Simulation summary

formula  symmetry  system  theory  remark  (-/+) thermodynamic transition level above the valence band edge [eV]  pressure coefficient of ε(+1/-1) − E_V [meV/GPa]  pressure coefficient of the depth of the (+1/-1) charge transition level below the conduction band edge [meV/GPa]
monoclinic HfO2  P21/c  P substituting for O, ground-state structure at each charge state q  HSE06 hybrid DFT  not checked against measurements  3.49  -6  7